Calculated properties

Formula & Space group & System & expt. & Theory & Remark & Result \\
\hline
a (001) superlattice of rutile TiO2 and GeO2 & - & 2 and 1 cation planes in turn, stress-free, space group P21/c, the ideal rutile cell's axes a ≤ b & - & LDA & not checked against measurements; its symmetry isn't settled & cell parameter a 4.495 Å; unit-cell dimension b 4.496 Å; cell length c 2.912 Å; V per formula unit 29.43 Å^3 \\
AuCu3-type YIn3 & Pm-3m & - & a = 4.594 Å (300 K, X-ray diffraction) & RPBE & - & a-axis lattice constant 4.710 Å \\
rock-salt-structured MgO with Mg-site Be substitution (1 in 16 f.u.) & - & (111) film clamped to the lattice of VN, space group Cm, pseudocubic axes a ≤ b ≤ c & - & LDA & not checked against measurements & cell parameter a 4.092 Å; unit-cell dimension b 4.092 Å; cell length c 4.101 Å; V per formula unit 17.15 Å^3; maximum deviation from 90° of the angles between lattice vectors 1.5 ° \\
rutile phase of TiO2 & - & (001) film strained 50% of the way to the lattice of IrO2, space group P42/mnm, the ideal rutile cell's axes a ≤ b & - & LDA & not checked against measurements & cell parameter a 4.496 Å; unit-cell dimension b 4.496 Å; cell length c 2.944 Å; V per formula unit 29.75 Å^3 \\
Li-Nb co-doped h-BN-like GaN (12.5% Li, 12.5% Nb of cation sites), constrained to be planar & - & stress-free, one quasi-random Ga36Li6Nb6N48 cell & - & PBEsol & not checked against measurements & unit-cell parameter a 3.354 Å; c-axis length 4.655 Å \\
polar o-HfO2 with 18.8% of the cations replaced by Sm and 4.69% of the O sites left vacant as compensation & - & stress-free, one quasi-random Hf26Sm6O61 cell & - & LDA & not checked against measurements; the polar phase is strongly distorted & unit-cell parameter a 5.180 Å; cell length b 5.076 Å; c-axis length 5.095 Å \\
AlN:Y (41.7 cat%), layered hexagonal structure with the layers fixed flat & - & stress-free, one quasi-random Al28Y20N48 cell & - & LDA & not checked against measurements & unit-cell parameter a 3.567 Å; c-axis length 4.537 Å \\
o-Hf0.5Zr0.5O2 (Pca2₁, polar) & - & (101) film at +3% biaxial strain, one quasi-random Hf16Zr16O64 cell & - & r2SCAN & not checked against measurements & unit-cell parameter a 5.296 Å; cell length b 5.202 Å; c-axis length 5.083 Å \\